crystal & space group & theory & theoretical band gap [eV] & experimental value \\
\hline
Pb2ZnF6 (lead zinc fluoride) & Cm & HSE06 & 6.12 & - \\
Si3AsP2 & P-62m & HSE06 & 1.48 & - \\
AgAuBr2 (silver gold bromide) & P-42m & HSE06 & 2.12 & - \\
NaAuS (sodium gold sulfide) & Cmcm & HSE06 & 2.96 & - \\
BaSi2S5 & P31m & GW (G0W0@r²SCAN) & 4.15 & - \\
MnNiSiO5 & C2/c & r²SCAN+U & 1.09 & - \\
monoclinic silver orthovanadate & - & HSE06 & 2.39 & - \\
SnGeO2 & Pmma & DD-r²SCANH with spin-orbit coupling & 0.96 & - \\
cobalt fluoride (CoF2) & C2/m & r²SCAN+U & 3.87 & - \\
RbAgF4 (rubidium silver fluoride) & I4/mcm & r2SCAN & 2.32 & - \\
RbLuSe2O8 & P-3m1 & r2SCAN & 4.57 & - \\
SiTeS & I212121 & HSE06 & 1.95 & - \\
rorisite (CaClF) & P4/nmm & r²SCAN+rVV10 & 6.24 & - \\
Cs4CoNiP4 (cesium cobalt nickel phosphide) & C2/m & r²SCAN+rVV10 & 0.60 & - \\
LiCdVF6 (lithium cadmium vanadium fluoride) & P-31c & r²SCAN+U & 1.88 & - \\
KCaMoS3 (potassium calcium molybdenum sulfide) & C2/m & r2SCAN & 1.59 & - \\
LaHgAlTe4 (lanthanum mercury aluminum telluride) & I222 & HSE06 & 1.12 & - \\
cadmium indium selenide (CdIn2Se4) & I-42m & HSE06+D3 & 1.79 & CdIn2Se4 (phase not stated): band gap = 1.51 eV (indirect) \\
Ca2AlNbO6 & P21/c & HSE06 & 5.18 & - \\
KUWO6 & P4/nmm & r²SCAN+U & 2.23 & - \\
Cs4Sn2S5 (cesium tin sulfide) & Cm & HSE06 & 3.09 & - \\
MnLiGeF7 & P2 & HSE06 & 3.85 & - \\
RbAcS2 & P63/mmc & HSE06 with spin-orbit coupling & 3.76 & - \\
Cs2AuAs (cesium gold arsenide) & Cmcm & HSE06 & 1.38 & - \\